Computed values

At the PBEsol+DMFT level, a Mg dopant on a Bi site (site 1 of 2) in Bi$_2$MnGeS$_6$ in #146 (1-in-6 replacement) (remark: not the ground state; doubtful: the result may owe much to the strain of another method's geometry) shows a long-time d-shell moment in the paramagnet (maximum over sites) of 4.448 Bohr magnetons and a largest instantaneous d-shell magnetic moment of 4.517 Bohr magnetons.
At the PBEsol+DMFT level, an Au dopant on a Pd site in ZnNiPd$_2$ in #225 (1-in-16 replacement) shows a long-time d-shell moment in the paramagnet (maximum over sites) of 0.827 Bohr magnetons and a largest instantaneous d-shell magnetic moment of 1.023 Bohr magnetons.
At the PBEsol+DMFT level, an isolated sheet of CuF$_3$ in #12 (1L) shows a long-time d-shell moment in the paramagnet (maximum over sites) of 1.797 Bohr magnetons and a largest instantaneous d-shell magnetic moment of 1.845 Bohr magnetons.
At the PBEsol+DMFT level, Ni5GeAs2 in Immm shows a long-time d-shell moment in the paramagnet (maximum over sites) of 0.070 Bohr magnetons, a largest instantaneous d-shell magnetic moment of 0.999 Bohr magnetons and a quasiparticle mass enhancement factor m*/m$_b$ of 1.307.
At the PBEsol+DMFT level, a Ga dopant on a Sn site (site 4 of 6) in Sn$_6$Au$_2$NiPd$_6$ in #156 (1-in-18 replacement) shows a long-time d-shell moment in the paramagnet (maximum over sites) of 0.110 Bohr magnetons and a largest instantaneous d-shell magnetic moment of 0.987 Bohr magnetons.
At the PBEsol+DMFT level, tetragonal spinel Cr$_2$NiO$_4$ shows a long-time d-shell moment in the paramagnet (maximum over sites) of 2.887 Bohr magnetons and a largest instantaneous d-shell magnetic moment of 3.040 Bohr magnetons.
At the PBEsol+DMFT level, Fe$_3$LaSr$_2$O$_9$ in #164 shows a long-time d-shell moment in the paramagnet (maximum over sites) of 3.976 Bohr magnetons and a largest instantaneous d-shell magnetic moment of 4.104 Bohr magnetons.
According to PBEsol+DMFT, the (110) surface of Ti2CoCu in P4mm (6.4 Å film) has a long-time d-shell moment in the paramagnet (maximum over sites) of 0.397 Bohr magnetons, a largest instantaneous d-shell magnetic moment of 1.734 Bohr magnetons and a quasiparticle mass enhancement factor m*/m$_b$ of 1.403.
At the PBEsol+DMFT level, a neutral vacancy on the Fe sublattice in Fe$_2$CsS$_3$ in #12 (24 atoms per supercell) shows a long-time d-shell moment in the paramagnet (maximum over sites) of 1.989 Bohr magnetons and a largest instantaneous d-shell magnetic moment of 2.567 Bohr magnetons.
According to PBEsol+DMFT, the (101) GaFe$_5$Ti$_4$ surface in #123 (5.7-Å-thick slab) has a long-time d-shell moment in the paramagnet (maximum over sites) of 2.455 Bohr magnetons and a largest instantaneous d-shell magnetic moment of 2.691 Bohr magnetons.
According to PBEsol+DMFT, TiSi$_6$C$_7$ in #44 has a long-time d-shell moment in the paramagnet (maximum over sites) of 0.022 Bohr magnetons and a largest instantaneous d-shell magnetic moment of 1.431 Bohr magnetons.
According to PBEsol+DMFT, rutile VO$_2$ has a long-time d-shell moment in the paramagnet (maximum over sites) of 0.643 Bohr magnetons, a largest instantaneous d-shell magnetic moment of 1.572 Bohr magnetons and a quasiparticle mass enhancement factor m*/m$_b$ of 2.030.
According to PBEsol+DMFT, FeSc$_6$Te$_2$ in #189 has a long-time d-shell moment in the paramagnet (maximum over sites) of 0.310 Bohr magnetons and a largest instantaneous d-shell magnetic moment of 1.810 Bohr magnetons.
According to PBEsol+DMFT, Mn$_3$LiS$_4$F$_2$ in #164 has a long-time d-shell moment in the paramagnet (maximum over sites) of 4.641 Bohr magnetons and a largest instantaneous d-shell magnetic moment of 4.678 Bohr magnetons.
At the PBEsol+DMFT level, the (100) MnPrSi surface in #129 (3.9-Å-thick slab) shows a long-time d-shell moment in the paramagnet (maximum over sites) of 2.730 Bohr magnetons and a largest instantaneous d-shell magnetic moment of 3.101 Bohr magnetons.
At the PBEsol+DMFT level, the (11$\bar{2}$0) GaPdO$_2$ surface in #166 (8.8-Å-thick slab) shows a long-time d-shell moment in the paramagnet (maximum over sites) of 0.354 Bohr magnetons, a largest instantaneous d-shell magnetic moment of 0.930 Bohr magnetons and a quasiparticle mass enhancement factor m*/m$_b$ of 1.839.
At the PBEsol+DMFT level, neutral interstitial Al in Al$_5$Ti$_2$ in #139 (35 atoms per supercell) shows a long-time d-shell moment in the paramagnet (maximum over sites) of 0.238 Bohr magnetons and a largest instantaneous d-shell magnetic moment of 1.715 Bohr magnetons.
At the PBEsol+DMFT level, a Rh dopant on a Co site in PtCoIr$_2$ in #99 (1-in-8 replacement) shows a long-time d-shell moment in the paramagnet (maximum over sites) of 0.742 Bohr magnetons and a largest instantaneous d-shell magnetic moment of 1.635 Bohr magnetons.
According to PBEsol+DMFT, SnNiPd$_2$ in #123 has a long-time d-shell moment in the paramagnet (maximum over sites) of 0.190 Bohr magnetons, a largest instantaneous d-shell magnetic moment of 0.991 Bohr magnetons and a quasiparticle mass enhancement factor m*/m$_b$ of 1.800.
At the PBEsol+DMFT level, a neutral Sn antisite on the Mg site (8-fold site) in Sn$_2$CoMg$_6$ in #189 (27 atoms per supercell) shows a long-time d-shell moment in the paramagnet (maximum over sites) of 0.281 Bohr magnetons and a largest instantaneous d-shell magnetic moment of 1.343 Bohr magnetons.
According to PBEsol+DMFT, a neutral Mn vacancy in YMnC2 in P63/mmc (32-atom cell) has a long-time d-shell moment in the paramagnet (maximum over sites) of 2.669 Bohr magnetons and a largest instantaneous d-shell magnetic moment of 3.051 Bohr magnetons.
At the PBEsol+DMFT level, a neutral S vacancy in V4AuC2S in P-6m2 (32-atom cell) shows a long-time d-shell moment in the paramagnet (maximum over sites) of 0.197 Bohr magnetons and a largest instantaneous d-shell magnetic moment of 1.822 Bohr magnetons.
At the PBEsol+DMFT level, NiSrS$_2$O in #63 shows a long-time d-shell moment in the paramagnet (maximum over sites) of 1.356 Bohr magnetons and a largest instantaneous d-shell magnetic moment of 1.614 Bohr magnetons.
At the PBEsol+DMFT level, a Ta dopant on an Y site in cubic Laves phase Co$_2$Y (1-in-8 replacement) shows a long-time d-shell moment in the paramagnet (maximum over sites) of 0.391 Bohr magnetons and a largest instantaneous d-shell magnetic moment of 1.510 Bohr magnetons.